Relaxed structures from a DFT study of the reaction O-H* + O-SiHMe(OEt)* → (O)2SiHMe* + EtOH (later ligand exchange; following O-H* + SiHMe(OEt)2 → O-SiHMe(OEt)* + EtOH; the grafted Si is bonded to one O of the surface) on amorphous SiO2 with 4.1 OH per nm²

They can include metastable forms, forms that only their symmetry keeps from distorting, and reference structures, such as a clean host or a free molecule. Many lattices were held, and may come from another functional. Learned potentials proposed many of the starting structures, and made any amorphous part.

A slab (3 C, 20 H, 61 O and 30 Si atoms), relaxed in r2SCAN+rVV10 with the first 34 atoms held:
114
Lattice="12.0481 0 0 -0.1842 12.0409 0 0 0 27.5" pbc="T T F"
H 6.495 8.504 6
H 1.397 2.37 6.221
H 5.891 4.253 6.189
H 11.44 11.547 6.235
O 0.269 11.591 6.618
O 0.771 2.226 6.933
O 8.161 3.645 7.092
H 10.633 4.226 7.212
Si 6.606 3.958 7.436
Si 6.571 8.685 7.449
Si 0.771 0.764 7.654
O 7.192 10.182 7.743
H 2.94 4.14 7.884
Si 9.444 3.98 8.027
O 5.941 2.668 8.148
O 7.549 7.546 8.092
O 5.076 8.57 8.086
O 2.237 0.405 8.21
O 6.488 5.182 8.481
O 9.145 0.083 8.704
O 11.695 0.874 8.784
O 9.067 5.368 8.81
O 3.884 10.753 8.875
O 9.703 2.679 8.951
Si 7.654 6.183 8.968
Si 7.948 10.878 9
Si 3.326 0.06 9.347
Si 10.2 1.178 9.301
Si 4.285 9.267 9.312
O 8.806 9.659 9.647
O 2.968 8.441 9.835
O 6.863 11.426 10.101
O 5.329 9.28 10.562
O 2.308 11.819 10.685
Si 3.022 4.287 9.325
O 3.009 5.883 9.45
O 4.47 1.165 9.661
Si 5.366 2.515 9.667
O 4.394 3.753 9.992
O 1.823 3.549 10.133
O 7.326 6.405 10.539
Si 2.856 7.014 10.562
O 6.532 2.617 10.801
O 10.353 1.096 10.904
Si 9.188 9.491 11.218
O 1.407 6.774 11.257
O 11.756 3.267 11.542
O 10.654 10.054 11.523
O 4.144 7.018 11.562
O 9.041 7.958 11.644
O 9.048 3.192 11.723
Si 1.326 3.285 11.655
Si 7.092 11.493 11.711
Si 10.457 2.382 11.893
Si 4.986 8.378 11.909
Si 7.623 2.444 11.988
Si 7.714 7.08 11.952
Si 1.999 0.26 12.142
O 7.958 0.864 12.057
O 8.138 10.342 12.107
O 1.969 1.896 12.231
O 0.314 11.799 12.385
O 6.434 7.959 12.491
O 1.753 4.551 12.607
Si 1.174 6.079 12.71
O 5.825 11.355 12.718
Si 11.396 10.601 12.846
O 4.011 9.211 12.894
O 8.099 6.068 13.145
O 11.706 6.032 13.295
O 2.73 11.558 13.259
O 10.682 1.89 13.408
O 0.171 9.328 13.404
O 7.169 2.82 13.498
O 1.917 7.148 13.7
O 10.369 11.285 13.925
H 5.212 5.962 14.027
Si 3.335 10.222 13.966
Si 1.085 8.398 14.371
Si 5.873 11.385 14.37
Si 10.294 0.762 14.484
H 4.377 3.252 14.586
Si 8.419 6.624 14.662
O 8.599 8.228 14.654
H 7.851 8.849 14.683
O 8.722 0.945 14.845
O 6.157 0.863 14.886
Si 7.397 1.918 14.855
Si 11.427 6.2 14.92
O 2.244 9.423 14.878
O 7.097 10.469 14.934
O 4.518 10.727 14.938
H 7.958 10.909 14.925
O 9.847 6.051 15.167
H 3.304 4.431 15.358
O 0.043 7.642 15.374
C 4.117 3.718 15.545
Si 5.601 5.941 15.457
O 7.222 6.117 15.619
O 11.238 1.075 15.765
H 11.847 4.186 15.807
O 0.182 5.067 15.757
O 5.278 4.427 16.037
H 4.95 8.236 16.07
H 2.833 2.127 16.169
O 7.467 2.841 16.154
H 6.727 3.484 16.248
H 3.632 7.094 16.354
C 4.715 7.229 16.43
H 11.068 0.62 16.592
C 3.69 2.685 16.557
H 4.498 1.977 16.753
H 3.399 3.161 17.496
H 4.992 7.177 17.487

A slab (3 C, 20 H, 61 O and 30 Si atoms), relaxed in r2SCAN+rVV10 with the first 34 atoms held:
114
Lattice="12.0481 0 0 -0.1842 12.0409 0 0 0 27.5" pbc="T T F"
H 6.495 8.504 6
H 1.397 2.37 6.221
H 5.891 4.253 6.189
H 11.44 11.547 6.235
O 0.269 11.591 6.618
O 0.771 2.226 6.933
O 8.161 3.645 7.092
H 10.633 4.226 7.212
Si 6.606 3.958 7.436
Si 6.571 8.685 7.449
Si 0.771 0.764 7.654
O 7.192 10.182 7.743
H 2.94 4.14 7.884
Si 9.444 3.98 8.027
O 5.941 2.668 8.148
O 7.549 7.546 8.092
O 5.076 8.57 8.086
O 2.237 0.405 8.21
O 6.488 5.182 8.481
O 9.145 0.083 8.704
O 11.695 0.874 8.784
O 9.067 5.368 8.81
O 3.884 10.753 8.875
O 9.703 2.679 8.951
Si 7.654 6.183 8.968
Si 7.948 10.878 9
Si 3.326 0.06 9.347
Si 10.2 1.178 9.301
Si 4.285 9.267 9.312
O 8.806 9.659 9.647
O 2.968 8.441 9.835
O 6.863 11.426 10.101
O 5.329 9.28 10.562
O 2.308 11.819 10.685
Si 3.014 4.297 9.33
O 3.002 5.892 9.468
O 4.472 1.165 9.662
Si 5.367 2.517 9.671
O 4.385 3.75 9.989
O 1.805 3.588 10.15
O 7.319 6.421 10.535
Si 2.848 7.023 10.581
O 6.533 2.626 10.809
O 10.357 1.096 10.903
Si 9.201 9.47 11.211
O 1.412 6.793 11.303
O 10.693 9.989 11.474
O 11.734 3.281 11.563
O 4.137 7.031 11.582
Si 1.304 3.316 11.669
O 9.004 7.958 11.714
Si 7.113 11.492 11.703
O 9.051 3.18 11.785
Si 10.46 2.36 11.921
Si 4.963 8.404 11.913
O 7.975 0.862 12.029
Si 7.615 2.435 12.01
Si 7.656 7.083 11.964
Si 2.015 0.287 12.14
O 8.187 10.362 12.105
O 1.957 1.92 12.217
O 0.336 11.792 12.372
O 6.411 8.002 12.492
O 1.71 4.573 12.643
O 5.872 11.329 12.727
Si 1.193 6.119 12.773
O 3.97 9.265 12.849
Si 11.442 10.562 12.784
O 7.938 6.043 13.162
O 0.266 9.313 13.319
O 2.775 11.638 13.268
O 10.741 1.813 13.411
O 11.729 6.138 13.377
O 7.135 2.755 13.522
O 1.983 7.178 13.736
O 10.363 11.186 13.852
Si 3.38 10.289 13.955
Si 1.19 8.469 14.359
H 8 10.354 14.404
Si 5.965 11.278 14.38
Si 10.308 0.66 14.451
H 3.579 3.623 14.539
Si 8.256 6.456 14.716
O 9.71 7.203 14.719
O 8.757 0.924 14.795
H 1.189 2.87 14.752
O 7.146 10.255 14.846
Si 7.401 1.848 14.873
H 3.477 1.88 14.857
Si 11.207 6.636 14.855
O 2.287 9.523 14.884
O 4.581 10.687 14.941
O 6.241 0.727 14.96
H 7.03 8.317 15.146
C 3.287 2.872 15.277
O 7.124 7.378 15.373
O 0.143 7.82 15.417
C 1.828 3.017 15.632
O 8.406 5.1 15.608
O 11.261 0.848 15.75
H 9.314 4.958 15.925
O 11.193 5.399 15.902
H 7.591 3.698 16.058
O 7.347 2.757 16.182
H 3.915 2.993 16.163
O 1.601 4.333 16.162
H 11.281 0.14 16.399
H 1.531 2.268 16.375
Si 0.283 4.818 16.981
H 11.107 2.704 17.271
H 0.714 5.962 17.804
C 11.487 3.486 17.934
H 10.646 3.897 18.501
H 0.125 3.023 18.649

A slab (3 C, 20 H, 61 O and 30 Si atoms), relaxed in r2SCAN+rVV10 with the first 34 atoms held:
114
Lattice="12.0481 0 0 -0.1842 12.0409 0 0 0 27.5" pbc="T T F"
H 6.495 8.504 6
H 1.397 2.37 6.221
H 5.891 4.253 6.189
H 11.44 11.547 6.235
O 0.269 11.591 6.618
O 0.771 2.226 6.933
O 8.161 3.645 7.092
H 10.633 4.226 7.212
Si 6.606 3.958 7.436
Si 6.571 8.685 7.449
Si 0.771 0.764 7.654
O 7.192 10.182 7.743
H 2.94 4.14 7.884
Si 9.444 3.98 8.027
O 5.941 2.668 8.148
O 7.549 7.546 8.092
O 5.076 8.57 8.086
O 2.237 0.405 8.21
O 6.488 5.182 8.481
O 9.145 0.083 8.704
O 11.695 0.874 8.784
O 9.067 5.368 8.81
O 3.884 10.753 8.875
O 9.703 2.679 8.951
Si 7.654 6.183 8.968
Si 7.948 10.878 9
Si 3.326 0.06 9.347
Si 10.2 1.178 9.301
Si 4.285 9.267 9.312
O 8.806 9.659 9.647
O 2.968 8.441 9.835
O 6.863 11.426 10.101
O 5.329 9.28 10.562
O 2.308 11.819 10.685
Si 3.018 4.285 9.326
O 3.004 5.882 9.454
O 4.469 1.165 9.66
Si 5.364 2.514 9.664
O 4.391 3.751 9.991
O 1.818 3.55 10.136
O 7.329 6.4 10.541
Si 2.858 7.015 10.564
O 6.533 2.614 10.793
O 10.353 1.097 10.905
Si 9.194 9.49 11.216
O 1.413 6.778 11.27
O 10.661 10.05 11.521
O 11.757 3.265 11.557
O 4.148 7.017 11.563
O 9.048 7.955 11.636
O 9.047 3.193 11.719
Si 1.328 3.283 11.66
Si 7.097 11.49 11.712
Si 10.454 2.38 11.9
Si 4.99 8.379 11.909
Si 7.622 2.445 11.982
Si 7.72 7.082 11.951
Si 2 0.259 12.143
O 7.954 0.864 12.063
O 8.145 10.341 12.103
O 1.974 1.895 12.231
O 0.315 11.802 12.39
O 6.441 7.965 12.485
O 1.77 4.549 12.608
Si 1.191 6.075 12.719
O 5.833 11.34 12.72
Si 11.392 10.607 12.848
O 4.011 9.208 12.894
O 8.103 6.083 13.158
O 11.724 6.006 13.313
O 2.735 11.558 13.257
O 10.662 1.883 13.414
O 0.173 9.335 13.407
O 7.153 2.832 13.483
O 1.917 7.15 13.716
O 10.352 11.285 13.913
Si 3.343 10.224 13.965
H 5.125 6.318 14.239
H 4.031 3.049 14.321
Si 1.089 8.413 14.375
Si 5.883 11.384 14.371
Si 10.282 0.75 14.495
O 8.644 8.263 14.618
H 7.915 8.908 14.64
Si 8.445 6.663 14.659
Si 7.373 1.945 14.848
O 6.161 0.862 14.881
O 8.719 1.001 14.872
Si 11.441 6.215 14.92
O 2.254 9.426 14.884
O 7.113 10.482 14.948
O 4.528 10.724 14.937
H 7.937 10.972 15.069
O 9.865 6.083 15.179
H 2.567 2.754 15.271
C 3.634 2.989 15.338
O 0.046 7.663 15.386
H 3.268 5.095 15.537
Si 5.636 6.167 15.621
O 0.176 5.018 15.701
O 7.269 6.176 15.651
O 11.218 0.866 15.808
H 4.139 2.175 15.862
O 7.389 2.889 16.137
C 3.821 4.3 16.06
O 5.22 4.651 16.134
H 6.653 3.529 16.221
H 11.176 1.687 16.305
H 5.281 8.477 16.365
H 0.44 5.193 16.607
H 3.879 7.481 16.747
C 4.973 7.489 16.723
H 3.438 4.248 17.086
H 5.342 7.37 17.746

A slab (3 C, 20 H, 61 O and 30 Si atoms), relaxed in r2SCAN+rVV10 with the first 34 atoms held:
114
Lattice="12.0481 0 0 -0.1842 12.0409 0 0 0 27.5" pbc="T T F"
H 6.495 8.504 6
H 1.397 2.37 6.221
H 5.891 4.253 6.189
H 11.44 11.547 6.236
O 0.269 11.59 6.618
O 0.771 2.226 6.933
O 8.161 3.645 7.092
H 10.634 4.226 7.212
Si 6.606 3.958 7.436
Si 6.571 8.685 7.449
Si 0.771 0.764 7.654
O 7.192 10.182 7.744
H 2.94 4.14 7.884
Si 9.444 3.98 8.027
O 5.941 2.668 8.148
O 7.549 7.546 8.092
O 5.076 8.57 8.086
O 2.237 0.405 8.21
O 6.488 5.182 8.481
O 9.145 0.083 8.704
O 11.695 0.874 8.784
O 9.067 5.368 8.81
O 3.884 10.753 8.875
O 9.703 2.679 8.951
Si 7.654 6.183 8.968
Si 7.948 10.878 9
Si 3.326 0.06 9.346
Si 10.2 1.178 9.301
Si 4.285 9.267 9.312
O 8.806 9.659 9.647
O 2.968 8.441 9.835
O 6.863 11.426 10.101
O 5.329 9.28 10.562
O 2.308 11.819 10.685
Si 3.011 4.289 9.33
O 2.991 5.885 9.468
O 4.472 1.165 9.661
Si 5.366 2.517 9.67
O 4.384 3.75 9.99
O 1.805 3.569 10.145
O 7.319 6.417 10.536
Si 2.845 7.021 10.575
O 6.533 2.626 10.807
O 10.351 1.089 10.903
Si 9.201 9.473 11.214
O 1.4 6.804 11.286
O 10.691 9.987 11.496
O 11.731 3.269 11.561
O 4.133 7.025 11.576
Si 1.3 3.302 11.664
O 9.003 7.958 11.711
Si 7.11 11.488 11.705
O 9.048 3.177 11.777
Si 10.454 2.35 11.926
Si 4.959 8.399 11.909
O 7.962 0.861 12.041
Si 7.612 2.435 12.008
Si 7.655 7.086 11.962
Si 2.013 0.276 12.145
O 8.184 10.36 12.103
O 1.951 1.912 12.228
O 0.339 11.775 12.381
O 6.406 7.998 12.49
O 1.703 4.575 12.624
Si 1.179 6.12 12.746
O 5.865 11.316 12.724
O 3.964 9.252 12.848
Si 11.427 10.565 12.814
O 7.941 6.054 13.169
O 2.774 11.623 13.27
O 10.724 1.815 13.417
O 11.718 6.126 13.36
O 0.23 9.302 13.365
O 7.131 2.77 13.517
O 1.968 7.162 13.727
O 10.356 11.208 13.869
Si 3.376 10.275 13.958
Si 1.178 8.451 14.373
Si 5.959 11.279 14.376
Si 10.315 0.672 14.496
H 8.036 10.441 14.528
Si 8.243 6.478 14.722
O 9.717 7.183 14.745
O 8.756 0.959 14.823
Si 11.208 6.601 14.849
O 6.23 0.734 14.941
Si 7.388 1.857 14.865
H 0.999 2.957 14.948
O 2.29 9.495 14.886
O 7.145 10.271 14.861
O 4.583 10.671 14.938
H 7.045 8.364 15.13
H 2.076 4.29 15.398
O 7.124 7.424 15.364
O 0.162 7.752 15.436
O 8.342 5.128 15.634
O 11.243 0.738 15.803
C 1.392 3.533 15.791
O 11.173 5.323 15.847
H 9.255 4.925 15.892
H 7.509 3.726 16.023
O 7.3 2.779 16.169
H 11.179 1.537 16.366
H 1.974 2.851 16.418
Si 0.024 4.28 16.763
O 11.061 3.066 17.213
H 9.085 3.166 17.794
H 0.449 5.022 17.97
C 10.071 3.171 18.266
H 10.107 1.061 18.672
H 10.207 4.126 18.79
C 10.217 2.005 19.211
H 11.194 2.016 19.699
H 9.443 2.051 19.981

A slab (3 C, 20 H, 61 O and 30 Si atoms), relaxed in r2SCAN+rVV10 with the first 34 atoms held:
114
Lattice="12.0481 0 0 -0.1842 12.0409 0 0 0 27.5" pbc="T T F"
H 6.495 8.504 6
H 1.397 2.37 6.221
H 5.891 4.253 6.189
H 11.44 11.547 6.236
O 0.269 11.59 6.618
O 0.771 2.226 6.933
O 8.161 3.645 7.092
H 10.634 4.226 7.212
Si 6.606 3.958 7.436
Si 6.571 8.685 7.449
Si 0.771 0.764 7.654
O 7.192 10.182 7.744
H 2.94 4.14 7.884
Si 9.444 3.98 8.027
O 5.941 2.668 8.148
O 7.549 7.546 8.092
O 5.076 8.57 8.086
O 2.237 0.405 8.21
O 6.488 5.182 8.481
O 9.145 0.083 8.704
O 11.695 0.874 8.784
O 9.067 5.368 8.81
O 3.884 10.753 8.875
O 9.703 2.679 8.951
Si 7.654 6.183 8.968
Si 7.948 10.878 9
Si 3.326 0.06 9.346
Si 10.2 1.178 9.301
Si 4.285 9.267 9.312
O 8.806 9.659 9.647
O 2.968 8.441 9.835
O 6.863 11.426 10.101
O 5.329 9.28 10.562
O 2.308 11.819 10.685
Si 3.011 4.291 9.328
O 2.996 5.887 9.467
O 4.472 1.165 9.663
Si 5.365 2.518 9.67
O 4.382 3.75 9.989
O 1.804 3.572 10.142
O 7.337 6.41 10.545
Si 2.843 7.022 10.574
O 6.53 2.639 10.808
O 10.357 1.088 10.902
Si 9.196 9.478 11.216
O 1.397 6.802 11.279
O 10.691 9.986 11.479
O 11.739 3.264 11.567
O 4.127 7.029 11.58
Si 1.306 3.303 11.663
O 9.005 7.965 11.728
Si 7.11 11.497 11.706
O 9.061 3.186 11.757
Si 10.459 2.349 11.923
Si 4.957 8.401 11.909
O 7.971 0.872 12.017
Si 7.627 2.445 11.991
Si 7.659 7.088 11.972
Si 2.009 0.28 12.14
O 8.176 10.365 12.102
O 1.962 1.914 12.224
O 0.331 11.787 12.357
O 6.404 7.999 12.48
O 1.71 4.576 12.619
Si 1.169 6.115 12.737
O 5.859 11.361 12.729
Si 11.445 10.556 12.789
O 3.974 9.26 12.856
O 7.933 6.084 13.211
O 11.703 6.124 13.334
O 0.265 9.3 13.321
O 2.755 11.618 13.271
O 10.707 1.812 13.419
O 7.18 2.778 13.514
O 1.961 7.146 13.728
O 10.388 11.182 13.862
Si 3.362 10.274 13.959
Si 1.165 8.439 14.363
Si 5.925 11.35 14.381
Si 10.329 0.641 14.479
O 8.741 0.839 14.761
Si 7.447 1.846 14.844
Si 8.161 6.563 14.76
H 8.028 10.753 14.779
O 6.209 0.808 14.95
H 1.072 2.723 14.855
Si 11.263 6.49 14.88
O 9.726 6.931 14.907
O 2.284 9.48 14.884
O 7.14 10.389 14.892
O 4.562 10.711 14.935
H 7.214 8.679 15.037
H 2.291 3.935 15.278
O 7.21 7.734 15.285
O 0.125 7.754 15.405
C 1.547 3.248 15.689
O 11.229 0.716 15.799
O 11.486 5.212 15.819
O 7.772 5.332 15.778
H 7.673 3.724 15.973
O 7.55 2.765 16.146
H 2.071 2.502 16.295
H 11.211 1.519 16.365
H 7.146 5.643 16.441
Si 0.291 4.131 16.701
O 11.287 2.988 17.248
H 9.473 3.898 17.659
H 9.21 1.434 17.891
H 0.848 4.855 17.866
C 10.229 3.303 18.18
C 9.637 2.021 18.706
H 10.651 3.907 18.992
H 10.397 1.423 19.216
H 8.835 2.245 19.413

A slab (3 C, 20 H, 61 O and 30 Si atoms), relaxed in r2SCAN+rVV10 with the first 34 atoms held:
114
Lattice="12.0481 0 0 -0.1842 12.0409 0 0 0 27.5" pbc="T T F"
H 6.495 8.504 6
H 1.397 2.37 6.221
H 5.891 4.253 6.189
H 11.44 11.547 6.236
O 0.269 11.59 6.618
O 0.771 2.226 6.933
O 8.161 3.645 7.092
H 10.634 4.226 7.212
Si 6.606 3.958 7.436
Si 6.571 8.685 7.449
Si 0.771 0.764 7.654
O 7.192 10.182 7.744
H 2.94 4.14 7.884
Si 9.444 3.98 8.027
O 5.941 2.668 8.148
O 7.549 7.546 8.092
O 5.076 8.57 8.086
O 2.237 0.405 8.21
O 6.488 5.182 8.481
O 9.145 0.083 8.704
O 11.695 0.874 8.784
O 9.067 5.368 8.81
O 3.884 10.753 8.875
O 9.703 2.679 8.951
Si 7.654 6.183 8.968
Si 7.948 10.878 9
Si 3.326 0.06 9.346
Si 10.2 1.178 9.301
Si 4.285 9.267 9.312
O 8.806 9.659 9.647
O 2.968 8.441 9.835
O 6.863 11.426 10.101
O 5.329 9.28 10.562
O 2.308 11.819 10.685
Si 3.018 4.301 9.331
O 3.017 5.897 9.463
O 4.472 1.163 9.659
Si 5.363 2.515 9.665
O 4.387 3.749 9.991
O 1.809 3.607 10.162
O 7.323 6.407 10.541
Si 2.849 7.023 10.579
O 6.542 2.611 10.787
O 10.355 1.095 10.902
Si 9.198 9.467 11.214
O 1.407 6.791 11.289
O 10.682 10 11.485
O 11.736 3.282 11.552
O 4.133 7.033 11.586
Si 1.304 3.327 11.679
O 9.003 7.951 11.709
Si 7.114 11.49 11.703
O 9.053 3.184 11.758
Si 10.463 2.364 11.914
Si 4.965 8.403 11.914
O 7.981 0.858 12.044
Si 7.624 2.432 11.98
Si 7.66 7.072 11.969
Si 2.013 0.297 12.139
O 8.173 10.349 12.105
O 1.964 1.931 12.218
O 0.328 11.817 12.365
O 6.411 7.988 12.494
O 1.687 4.587 12.66
O 5.869 11.339 12.724
Si 1.175 6.139 12.766
Si 11.427 10.595 12.79
O 3.985 9.271 12.856
O 7.944 6.039 13.184
O 0.262 9.352 13.325
O 2.773 11.64 13.261
O 10.721 1.835 13.409
O 11.712 6.174 13.37
O 7.123 2.778 13.48
O 1.968 7.199 13.724
O 10.338 11.232 13.839
Si 3.382 10.298 13.955
Si 1.181 8.495 14.358
H 8.013 10.369 14.433
Si 5.965 11.289 14.375
Si 10.308 0.69 14.474
Si 8.282 6.497 14.72
O 9.694 7.319 14.668
Si 7.374 1.887 14.834
Si 11.18 6.692 14.839
O 6.247 0.744 14.949
O 8.772 1.037 14.862
O 2.297 9.527 14.884
O 7.148 10.276 14.853
O 4.583 10.702 14.941
H 7.023 8.321 15.167
O 7.124 7.382 15.393
O 0.138 7.845 15.413
O 8.53 5.183 15.665
O 11.264 0.704 15.773
H 7.539 3.791 15.902
O 11.098 5.468 15.88
O 7.222 2.881 16.09
H 11.166 1.427 16.399
Si 9.765 5.085 16.808
H 9.532 2.629 17.001
H 11.217 3.208 17.265
H 6.197 5.555 17.277
C 10.157 3.4 17.46
H 9.635 6.177 17.786
H 7.331 3.715 17.996
O 7.708 4.552 18.304
C 6.665 5.539 18.268
H 7.171 6.499 18.4
H 9.986 3.356 18.537
H 5.133 4.346 19.212
H 4.877 6.092 19.326
C 5.637 5.307 19.352
H 6.107 5.309 20.338

A slab (3 C, 20 H, 61 O and 30 Si atoms), relaxed in r2SCAN+rVV10 with the first 34 atoms held:
114
Lattice="12.0481 0 0 -0.1842 12.0409 0 0 0 27.5" pbc="T T F"
H 6.495 8.504 6
H 1.397 2.37 6.221
H 5.891 4.253 6.189
H 11.44 11.547 6.236
O 0.269 11.59 6.618
O 0.771 2.226 6.933
O 8.161 3.645 7.092
H 10.634 4.226 7.212
Si 6.606 3.958 7.436
Si 6.571 8.685 7.449
Si 0.771 0.764 7.654
O 7.192 10.182 7.744
H 2.94 4.14 7.884
Si 9.444 3.98 8.027
O 5.941 2.668 8.148
O 7.549 7.546 8.092
O 5.076 8.57 8.086
O 2.237 0.405 8.21
O 6.488 5.182 8.481
O 9.145 0.083 8.704
O 11.695 0.874 8.784
O 9.067 5.368 8.81
O 3.884 10.753 8.875
O 9.703 2.679 8.951
Si 7.654 6.183 8.968
Si 7.948 10.878 9
Si 3.326 0.06 9.346
Si 10.2 1.178 9.301
Si 4.285 9.267 9.312
O 8.806 9.659 9.647
O 2.968 8.441 9.835
O 6.863 11.426 10.101
O 5.329 9.28 10.562
O 2.308 11.819 10.685
Si 3.01 4.289 9.33
O 2.988 5.885 9.47
O 4.472 1.165 9.661
Si 5.366 2.517 9.67
O 4.383 3.75 9.99
O 1.804 3.568 10.145
O 7.319 6.419 10.535
Si 2.845 7.022 10.576
O 6.533 2.628 10.808
O 10.353 1.09 10.903
Si 9.203 9.473 11.213
O 1.401 6.806 11.291
O 10.695 9.984 11.49
O 11.732 3.269 11.568
O 4.135 7.025 11.575
Si 1.301 3.303 11.665
O 9.005 7.958 11.71
Si 7.112 11.487 11.705
O 9.05 3.176 11.781
Si 10.455 2.349 11.928
Si 4.96 8.4 11.91
O 7.964 0.861 12.037
Si 7.613 2.435 12.007
Si 7.656 7.087 11.961
Si 2.016 0.277 12.146
O 8.187 10.361 12.102
O 1.953 1.912 12.227
O 0.343 11.773 12.381
O 6.408 7.999 12.49
O 1.709 4.575 12.623
Si 1.184 6.119 12.75
O 5.869 11.315 12.727
O 3.964 9.254 12.847
Si 11.433 10.559 12.809
O 7.941 6.054 13.166
O 2.779 11.625 13.269
O 10.725 1.809 13.418
O 11.723 6.121 13.367
O 0.237 9.296 13.355
O 7.133 2.765 13.518
O 1.974 7.16 13.732
O 10.362 11.198 13.865
Si 3.378 10.276 13.958
Si 1.182 8.451 14.372
Si 5.962 11.276 14.379
Si 10.315 0.661 14.492
H 8.039 10.443 14.544
Si 8.247 6.475 14.718
O 9.719 7.185 14.739
O 8.753 0.941 14.812
O 6.232 0.732 14.946
Si 7.393 1.851 14.864
H 0.859 2.924 14.88
Si 11.211 6.604 14.852
O 2.29 9.498 14.885
O 7.146 10.267 14.866
O 4.585 10.668 14.939
H 7.048 8.355 15.14
H 2.034 4.154 15.379
O 7.128 7.414 15.369
O 0.163 7.758 15.436
O 8.354 5.12 15.624
C 1.294 3.436 15.744
O 11.236 0.726 15.804
H 9.271 4.917 15.868
O 11.171 5.333 15.856
H 7.537 3.714 16.029
O 7.325 2.768 16.172
H 1.821 2.686 16.342
H 11.134 1.51 16.381
Si -0.014 4.241 16.747
O 10.969 3.071 17.198
H 9.021 1.355 17.832
H 9.189 3.827 17.96
H 0.471 4.945 17.954
C 10.024 3.198 18.288
C 9.533 1.827 18.673
H 10.363 1.191 18.991
H 10.525 3.694 19.127
H 8.82 1.908 19.497

A slab (1 C, 14 H, 60 O and 30 Si atoms), relaxed in r2SCAN+rVV10 with the first 34 atoms held:
105
Lattice="12.0481 0 0 -0.1842 12.0409 0 0 0 27.5" pbc="T T F"
H 6.495 8.504 6
H 1.397 2.37 6.221
H 5.891 4.253 6.189
H 11.44 11.547 6.236
O 0.269 11.59 6.618
O 0.771 2.226 6.933
O 8.161 3.645 7.092
H 10.634 4.226 7.212
Si 6.606 3.958 7.436
Si 6.571 8.685 7.449
Si 0.771 0.764 7.654
O 7.192 10.182 7.744
H 2.94 4.14 7.884
Si 9.444 3.98 8.027
O 5.941 2.668 8.148
O 7.549 7.546 8.092
O 5.076 8.57 8.086
O 2.237 0.405 8.21
O 6.488 5.182 8.481
O 9.145 0.083 8.704
O 11.695 0.874 8.784
O 9.067 5.368 8.81
O 3.884 10.753 8.875
O 9.703 2.679 8.951
Si 7.654 6.183 8.968
Si 7.948 10.878 9
Si 3.326 0.06 9.346
Si 10.2 1.178 9.301
Si 4.285 9.267 9.312
O 8.806 9.659 9.647
O 2.968 8.441 9.835
O 6.863 11.426 10.101
O 5.329 9.28 10.562
O 2.308 11.819 10.685
Si 3.017 4.3 9.331
O 3.008 5.896 9.465
O 4.471 1.165 9.66
Si 5.365 2.516 9.667
O 4.388 3.751 9.99
O 1.81 3.6 10.159
O 7.326 6.407 10.542
Si 2.847 7.023 10.581
O 6.538 2.617 10.796
O 10.357 1.096 10.902
Si 9.198 9.468 11.213
O 1.407 6.794 11.296
O 11.736 3.288 11.548
O 10.684 9.998 11.484
O 4.133 7.032 11.584
Si 1.304 3.325 11.677
O 9.003 7.954 11.712
Si 7.113 11.493 11.702
O 9.052 3.186 11.759
Si 10.463 2.37 11.91
Si 4.963 8.403 11.913
O 7.979 0.861 12.038
Si 7.622 2.435 11.991
Si 7.658 7.074 11.97
Si 2.014 0.295 12.139
O 8.178 10.355 12.105
O 1.96 1.928 12.218
O 0.331 11.809 12.369
O 6.411 7.993 12.49
O 1.695 4.584 12.656
O 5.868 11.332 12.72
Si 1.182 6.132 12.77
Si 11.432 10.586 12.79
O 3.979 9.268 12.852
O 7.942 6.049 13.19
O 0.262 9.341 13.327
O 2.775 11.64 13.263
O 10.731 1.837 13.402
O 11.722 6.16 13.383
O 7.139 2.776 13.496
O 1.975 7.193 13.73
O 10.35 11.217 13.854
Si 3.385 10.298 13.953
Si 1.189 8.489 14.357
H 8.007 10.364 14.384
Si 5.969 11.289 14.371
Si 10.315 0.696 14.459
Si 8.266 6.518 14.726
O 9.701 7.311 14.674
O 8.775 1.001 14.838
Si 11.186 6.688 14.844
O 7.159 10.276 14.839
O 6.252 0.74 14.941
Si 7.389 1.88 14.852
O 2.294 9.532 14.883
O 4.589 10.696 14.938
H 7.038 8.372 15.164
O 7.124 7.429 15.383
O 0.145 7.843 15.416
O 11.292 0.881 15.737
O 8.496 5.212 15.686
O 11.105 5.468 15.901
H 7.495 3.763 15.984
O 7.248 2.833 16.128
H 11.409 0.145 16.342
Si 9.757 5.124 16.785
H 10.153 2.697 16.859
C 9.913 3.484 17.575
H 9.545 6.212 17.766
H 9.002 3.205 18.108
H 10.735 3.538 18.296
